{"compound": "free-standing (-111) slab of monoclinic (P21/c) Hf0.5Zr0.5O2 with 6 cation layers", "system": "Hf and Zr in alternate planes, bare, doped with 1 Si for Hf per 44 Å² cell, dopants in the second cation layer", "method": "r2SCAN+rVV10", "remark": "not checked against measurements", "mean effective co-ordination number of silicon": 3.9, "⟨d_bond⟩ of Si [Å]": 1.670, "⟨q_Bader⟩ of Si [e]": 3.19, "mean Δ(bond vector) far from dopants [Å]": 0.04}
{"compound": "a free-standing (-111) film of 6 cation layers cut from monoclinic (P21/c) ZrO2", "system": "bare, doped with 1 Si for Zr per 44 Å² cell, dopants in the outermost cation layer", "method": "r2SCAN+rVV10", "remark": "not checked against measurements", "mean effective co-ordination number of silicon": 4.0, "⟨d_bond⟩ of Si [Å]": 1.641, "⟨q_Bader⟩ of Si [e]": 3.20, "mean Δ(bond vector) far from dopants [Å]": 0.01}